Computed values

TlCuZrSe3 (thallium copper zirconium selenide) (#63) by r2SCAN meta-GGA -> electron effective mass along a 0.27 m₀, me*[001] 2.4 m₀, electron mass parallel to the b-axis 4.4 m₀
Ag2BiF6 (silver bismuth fluoride) (#12) by r2SCAN meta-GGA -> me*[001] 5.2 m₀, effective mass of electrons normal to the (100) plane 9.1 m₀
Bi(HF)(BF4)2F (#11) by r2SCAN+rVV10 -> electron mass parallel to the b-axis 1.2 m₀, effective electron mass m*e (∥ [101]) 7.8 m₀, electron effective mass at 15° from [10−1] 40 m₀
Bi3ScTi3O12 (bismuth scandium titanium oxide) (#7) by r2SCAN meta-GGA -> me*[001] 1.4 m₀, electron mass parallel to the b-axis 3.2 m₀
Ag2AlSbSe4 (#1) by r2SCAN+rVV10 -> electron effective mass at 21° from [1−10] 0.37 m₀, electron effective mass at 12° from [110] 0.73 m₀, effective electron mass at 12° to the ab-plane normal 2.1 m₀
KCeZnSe3 (potassium cerium zinc selenide) (#63) by r2SCAN+rVV10 -> electron effective mass along a 7.0 m₀, me*[001] 26 m₀
Ag3TcBr7 (silver technetium bromide) (#8) by r2SCAN+rVV10 -> electron mass parallel to the b-axis 5.8 m₀, electron effective mass at 23° from [101] 7.9 m₀, electron effective mass at 4° from [10−1] 9.8 m₀
C9H15N5O3 (#2) by r2SCAN+rVV10 -> electron effective mass at 15° from [1−10] 2.8 m₀, effective electron mass at 16° to the ab-plane normal 5.8 m₀, electron effective mass at 5° from [110] 27 m₀
tetragonal spinel cobalt manganite by r2SCAN+U -> electron effective mass in the ab plane 0.90 m₀, me*[001] 3.0 m₀
Na2TlTiCl6 (sodium thallium titanium chloride) (#1) by r2SCAN+U+rVV10 -> electron effective mass at 21° from [01−1] 9.5 m₀, electron effective mass at 25° from [111] 15 m₀, electron effective mass at 7° from [1−10] 20 m₀
RbEu(SeO4)2 (C2/m) by r2SCAN meta-GGA -> electron mass parallel to the b-axis 16 m₀, electron effective mass along a 24 m₀
C10H4I2O3 (P-1) by r2SCAN+rVV10 -> electron effective mass at 17° from [10−1] 1.2 m₀, electron m* at 10° relative to the a axis 4.1 m₀
MnPO4 (C2/c) by r2SCAN+U -> electron mass parallel to the b-axis 0.82 m₀, electron effective mass at 3° from [101] 1.0 m₀, electron effective mass at 9° from [10−1] 6.6 m₀
FrOH·H2O (#38) by r2SCAN meta-GGA -> electron mass parallel to the b-axis 0.34 m₀, me*[001] 0.36 m₀, electron effective mass along a 0.37 m₀
CsSrMnCl6 (cesium strontium manganese chloride) (#5) by r2SCAN+U+rVV10 -> electron effective mass at 2° from [101] 5.6 m₀, electron mass parallel to the b-axis 10 m₀
TlAg6F12 (thallium silver fluoride) (#148) by r2SCAN meta-GGA -> electron effective mass in the ab plane 6.0 m₀, me*[001] 12 m₀
Cs3Rb3NiF8 (cesium rubidium nickel fluoride) (#166) by r2SCAN+U -> electron effective mass in the ab plane 0.61 m₀, me*[001] 0.75 m₀
CsPrW2O8 (C2/c) by r2SCAN meta-GGA -> electron mass in a direction 6° away from the perpendicular to the b–c plane 2.7 m₀, electron effective mass me* at 6° from c 3.1 m₀, electron mass parallel to the b-axis 12 m₀
CrW2TeO12 (P1) by r2SCAN meta-GGA -> electron effective mass at 10° from the b axis 2.2 m₀, electron m* at 10° relative to the a axis 3.9 m₀, effective electron mass at 7° to the ab-plane normal 18 m₀
C16H24CoKO10 (#146) by r2SCAN+rVV10 -> electron effective mass in the ab plane 31 m₀, me*[001] 42 m₀
Co2Ti3Sb(PO4)6 (P1) by r2SCAN+U -> electron effective mass at 6° from [111] 19 m₀
BaAs2O6 (#162) by r2SCAN meta-GGA -> electron effective mass in the ab plane 0.45 m₀, me*[001] 0.63 m₀
Rb2SnI2Br2 (I4/mmm) by r2SCAN+rVV10 -> electron effective mass in the ab plane 0.18 m₀, me*[001] 4.0 m₀
BiNiCrO5 (bismuth nickel chromium oxide) (#2) by r2SCAN+U -> me*[001] 1.2 m₀, electron mass in a direction 13° away from the perpendicular to the b–c plane 4.4 m₀, effective mass of electrons normal to the (010) plane 30 m₀
Tl-1212 TlSr2YCu2O7 by r2SCAN meta-GGA -> electron effective mass in the ab plane 0.72 m₀
K2LiZnBr5 (potassium lithium zinc bromide) (#36) by r2SCAN+rVV10 -> electron effective mass along a 0.26 m₀, me*[001] 0.45 m₀, electron mass parallel to the b-axis 1.0 m₀
C20H15N3O (#2) by r2SCAN+rVV10 -> electron m* at 13° relative to the a axis 1.6 m₀, electron effective mass at 7° from [1−1−1] 9.2 m₀
BaTh2S5 (barium thorium sulfide) (#14) by r2SCAN+rVV10 -> electron effective mass at 5° from [10−1] 0.81 m₀, electron mass parallel to the b-axis 0.86 m₀, electron effective mass at 14° from [101] 1.0 m₀
TlAlS2 (C2/c) by r2SCAN+rVV10 -> effective electron mass at 13° to the ab-plane normal 0.43 m₀, conduction-band effective mass normal to that direction 0.45 m₀
C10H8O2 (#4) by r2SCAN+rVV10 -> electron mass parallel to the b-axis 3.1 m₀, electron m* at 5° relative to the a axis 4.6 m₀, effective electron mass at 5° to the ab-plane normal 10 m₀
KBa2AcF8 (potassium barium actinium fluoride) (#119) by r2SCAN meta-GGA -> electron effective mass in the ab plane 0.53 m₀, me*[001] 0.51 m₀
Zn2AsI (#122) by r2SCAN+rVV10 -> electron effective mass in the ab plane 0.14 m₀, me*[001] 0.16 m₀